Compound; Space group; System; Functional; Remark; Result
Ca₂VO₄; -; (010)-cut slab, thickness ≈ 14 Å, indices referred to the ordered cell; LDA; -; total magnetic moment per atom 0.14 μB per atom
Mn₂FePdNi₂; P4mm; (110) face, film 3.9 angstroms in thickness; HSE06; doubtful: it includes the strain energy of another functional's geometry; surface energy 1.59 J/m²
Zr₆BiSb; Pm3̄; arsenic replacing bismuth (As_Bi), 1 of 4 replaced; HSE06; -; substitution energy -0.86 eV
La₃Bi₂Te; Immm; neutral hydrogen in an interstitial position (Hᵢ), pure-element reservoirs, 30-atom supercell; PET-OMAD-S (machine-learned potential); -; formation energy E_f -0.75 eV
LaRu₂Sb₂; P4/nmm; neutral lanthanum vacancy (V_La), pure-element reservoirs, 30-atom supercell; HSE06; doubtful: it includes the strain energy of another functional's geometry; formation energy E_f 4.94 eV
AgCuSb; P4/nmm; -; PBEsol; -; lowest Γ-point phonon frequency excluding acoustic modes (imaginary reported as negative) 53.12 cm⁻¹
Sr₅N₂S₂; C2/m; (110) face, film 13.4 angstroms in thickness; HISS; doubtful: it includes the strain energy of another functional's geometry; surface energy 0.68 J/m²
TiAuAl₂; P4/mmm; neutral aluminum vacancy (V_Al), pure-element reservoirs, 32-atom supercell; r²SCAN+SOC; -; formation energy E_f 2.11 eV